Computed values

compound & symmetry & case & functional & remark & lowest-formation-energy charge state in the dislocation core, E$_F$ at midgap [e] & lowest-formation-energy charge state in the bulk crystal, E$_F$ at midgap [e] & ε(+1/0) − E$_{VBM}$,bulk at the core [eV] & charge transition level ε(+1/0) in the bulk, relative to the VBM [eV] \\
\hline
Si & Fd-3m & interstitial Mo at the 30° Shockley partial, Burgers vector 1/6⟨112⟩, line along ⟨110⟩, glide plane (111), core structure: glide set, with its core atoms paired along the line, one defect per 15.4 Å of line & HSE06 on r2SCAN geometries & not checked against measurements & 0.00 & 0.00 & 0.41 & 0.31 \\